RPBE//rev-vdW-DF2 run on splitting of surface-bound HI into hydrogen and iodine adatoms on the (110) face of molybdenum already carrying 2.7 CH2CHCH2 per square nanometer, 1.12 nm² cell (remark: any barrier to entering the layer is left out) finished: E_TS − E(gas-phase reactant) = 0.26 eV
RPBE//rev-vdW-DF2 run on SiHCl3(ads) → SiCl3(ads) + H(ads) on NbSi2(10-12) (Si termination, Br precoverage 6.5 nm⁻²), 1.53 nm² cell (remark: the barrier may be too high, as the path starts above the reactants' lowest state; the surface itself rearranges; the layer rearranges into a higher form than its reference, and a lower one may exist) finished: E_TS − E(gas-phase reactant) = 2.59 eV
optB88-vdW//rev-vdW-DF2 run on reaction HCOOH* → HCO* + OH* on Ru(0001) precovered with 1.3 hfac per nm², 1.59 nm² cell, hfac: hexafluoroacetylacetonate (remark: the same calculation in rev-vdW-DF2 missed its lab check on clean surfaces' barriers; any barrier to entering the layer is left out) finished: E_TS − E(gas-phase reactant) = -0.77 eV
rev-vdW-DF2 run on decomposition of chemisorbed or physisorbed SiF2I2 to surface-bound SiF2I and I on Si/Ti-terminated Ti5Si3(0001) (remark: this method missed its lab check; the program warned about an electronic state; it probably has a faster way to split) finished: E_TS − E(gas-phase reactant) = -2.55 eV
RPBE//rev-vdW-DF2 run on hydrogen transfer to the surface (SiH3CH3* → SiH2CH3* + H*) on Si-terminated C54-TiSi2(111) with an initial Br adatom density of 8.8 nm⁻², 1.36 nm² cell (remark: the layer has a lower arrangement that the search missed; the surface itself rearranges; the search may have missed a lower arrangement of the layer; may include a further rebuilding of the surface; the layer is metastable) finished: E_TS − E(gas-phase reactant) = 1.82 eV
RPBE//rev-vdW-DF2 run on the reaction Si2Cl6* → 2 SiCl3* on Si-terminated Mo3Si(110) precovered with 17.7 Mo per nm², 1.35 nm² cell (remark: only an estimate, as no saddle converged; a reactant or product has no intact minimum) finished: E_TS − E(gas-phase reactant) = -0.09 eV
optB88-vdW//rev-vdW-DF2 run on the reaction CH3CH(CH3)OH* → CH3CH(CH3)O* + H* on Rh(111) precovered with 1.9 (Cp) per nm², 1.57 nm² cell (remark: the same calculation in rev-vdW-DF2 missed its lab check on clean surfaces' barriers; any barrier to entering the layer is left out) finished: E_TS − E(gas-phase reactant) = -0.18 eV
optB88-vdW//rev-vdW-DF2 run on reaction Ir(acac)3* → Ir(acac)2* + acac* on Ir(111) predosed with 3.1 C2H5 per nm², 1.61 nm² cell, acac: acetylacetonate (remark: the same calculation in rev-vdW-DF2 missed its lab check on clean surfaces' barriers; any barrier to entering the layer is left out; DFT didn't follow the whole path) finished: E_TS − E(gas-phase reactant) = 0.00 eV
optB88-vdW//rev-vdW-DF2 run on reaction SiH3N(CH3)2* → N(CH3)2* + SiH3* on Si-terminated IrSi(011) (axes b < a < c) precovered with 7.6 Cl per nm², 1.57 nm² cell (remark: the same calculation in rev-vdW-DF2 missed its lab check on clean surfaces' barriers; the layer rearranges into a higher form than its reference, and a lower one may exist) finished: E_TS − E(gas-phase reactant) = 1.52 eV
r2SCAN+rVV10//rev-vdW-DF2 run on the reaction Ni(iPr-dad)2* → Ni(iPr-dad)* + iPr-dad* on Al/Ni-terminated NiAl(110) precovered with 21.9 Ni per nm², 1.64 nm² cell, iPr-dad: 1,4-diisopropyl-1,4-diazabutadiene (remark: the same calculation in rev-vdW-DF2 missed its lab check on clean surfaces' barriers; the barrier may be far too high, as the path may not begin at the reactant's lowest pose; may include the slab's own magnetism; the program warned about an electronic state; DFT didn't follow the whole path) finished: E_TS − E(gas-phase reactant) = -2.34 eV
RPBE//rev-vdW-DF2 run on reaction CoCp2* → Co(cyclo[CCHCHCHCH])(Cp)* + H* on Co/Si-terminated CoSi(100) precovered with 5.1 CH3 per nm², 1.56 nm² cell (remark: any barrier to entering the layer is left out) finished: E_TS − E(gas-phase reactant) = 1.00 eV
RPBE//rev-vdW-DF2 run on the reaction SiH3CH3* → CH3* + SiH3* on Si-terminated CoSi2(111) precovered with 3.4 acac per nm², 1.49 nm² cell, acac: acetylacetonate (remark: the layer has a lower arrangement that the search missed; the surface itself rearranges; the layer rearranges into a higher form than its reference, and a lower one may exist; the barrier may be too low, as DFT didn't follow the whole path) finished: E_TS − E(gas-phase reactant) = 2.64 eV
RPBE//rev-vdW-DF2 run on the reaction Si3H8* → SiH3SiHSiH3* + H* on Ni-terminated δ-Ni2Si(100) (axes b < a < c) precovered with 5.7 CO per nm², 1.05 nm² cell finished: E_TS − E(gas-phase reactant) = 0.44 eV, E_TS(covered) − E_TS(clean), both relative to the gas phase = 2.38 eV
optB88-vdW//rev-vdW-DF2 run on the reaction SiH3Cl* → SiH3* + Cl* on Si-terminated NiSi2(111) precovered with 7.8 CO per nm², 1.15 nm² cell (remark: the same calculation in rev-vdW-DF2 missed its lab check on clean surfaces' barriers; the layer has a lower arrangement that the search missed; the surface itself rearranges; counts from the reactant's rearranged layer; the top may be too high, as its layer is in a higher form than the reactant's; the layer is metastable) finished: E_TS − E(gas-phase reactant) = 0.80 eV
RPBE//rev-vdW-DF2 run on reaction ScCp3* → Sc(cyclo[CCHCHCHCH])Cp2* + H* on Al/Sc-terminated Al3Sc(111) precovered with 6.9 CH3 per nm², 2.03 nm² cell (remark: the surface itself rearranges; the layer rearranges into a higher form than its reference, and a lower one may exist) finished: E_TS − E(gas-phase reactant) = 2.70 eV
rev-vdW-DF2 run on reaction TiCpCl3* → TiCpCl2* + Cl* on Al-terminated Al3Ti(110) precovered with 7.1 CH3 per nm², 1.4 nm² cell (remark: this method missed its lab check on clean surfaces' barriers; the layer has a lower arrangement that the search missed; the saddle has no imaginary mode on a rigid slab; the program warned about an electronic state; the search may have missed a lower arrangement of the layer; the layer is metastable) finished: E_TS − E(gas-phase reactant) = 0.51 eV
RPBE//rev-vdW-DF2 run on Si3H8(ads) → SiH3SiHSiH3(ads) + H(ads) on TaSi2(10-12) (Si termination, F precoverage 15.7 nm⁻²), 1.53 nm² cell (remark: the layer has a lower arrangement that the search missed; the surface itself rearranges; counts from the reactant's rearranged layer; the top may be too high, as its layer is in a higher form than the reactant's; the search may have missed a lower arrangement of the layer; may include a further rebuilding of the surface) finished: E_TS − E(gas-phase reactant) = 2.71 eV
r2SCAN+rVV10//rev-vdW-DF2 run on the reaction SiBr3CH3* → SiBr3* + CH3* on Sc/Si-terminated ScSi(010) (axes c < a < b) (remark: the same calculation in rev-vdW-DF2 missed its lab check; it probably has a faster way to split; only an estimate, as no saddle converged; a reactant or product has no intact minimum) finished: E_TS − E(gas-phase reactant) = -1.38 eV
optB88-vdW//rev-vdW-DF2 run on reaction Mo(C6H6)2* → Mo(cyclo[CCHCHCHCHCH])(C6H6)* + H* on Si-terminated tetragonal MoSi2(112) precovered with 19.4 Mo per nm², 1.65 nm² cell (remark: the same calculation in rev-vdW-DF2 missed its lab check on clean surfaces' barriers; the barrier may be far too high, as the path may not begin at the reactant's lowest pose; the surface itself rearranges) finished: E_TS − E(gas-phase reactant) = -4.73 eV
RPBE//rev-vdW-DF2 run on reaction Cu(hfac)(vtms)* → Cu(CF3C(O)CC(CF3)O)(vtms)* + H* on Cu(111), hfac: hexafluoroacetylacetonate, vtms: vinyltrimethylsilane, SiC5H12 finished: E_TS − E(gas-phase reactant) = 3.64 eV
RPBE//rev-vdW-DF2 run on reaction SiF4* → SiF3* + F* on Ru/Si-terminated CsCl-type RuSi(110) precovered with 12.3 F per nm², 0.97 nm² cell (remark: the layer has a lower arrangement that the search missed; the surface itself rearranges; counts from the reactant's rearranged layer; may include a further rebuilding of the surface) finished: E_TS − E(gas-phase reactant) = 3.00 eV
r2SCAN+rVV10//rev-vdW-DF2 run on Al(acac)(CH3)2* dissociating to Al(acac)(CH3)* + CH3* at Ni(111), acac: acetylacetonate (remark: the same calculation in rev-vdW-DF2 missed its lab check; DFT didn't follow the whole path) finished: E_TS − E(gas-phase reactant) = -1.69 eV
r2SCAN+rVV10//rev-vdW-DF2 run on AlH(CH3)2(ads) → Al(CH3)2(ads) + H(ads) on Al3Ta(110) (Al termination, I precoverage 5.7 nm⁻²), 1.4 nm² cell (remark: the same calculation in rev-vdW-DF2 missed its lab check on clean surfaces' barriers; any barrier to entering the layer is left out) finished: E_TS − E(gas-phase reactant) = -1.17 eV
rev-vdW-DF2 run on reaction TiI4* → TiI3* + I* on Al-terminated γ-TiAl(110) precovered with 8.8 CH3 per nm², 1.37 nm² cell (remark: this method missed its lab check on clean surfaces' barriers; the layer has a lower arrangement that the search missed; the surface itself rearranges; counts from the reactant's rearranged layer; the search may have missed a lower arrangement of the layer; may include a further rebuilding of the surface; the layer is metastable; any barrier to entering the layer is left out; DFT didn't follow the whole path) finished: E_TS − E(gas-phase reactant) = -0.24 eV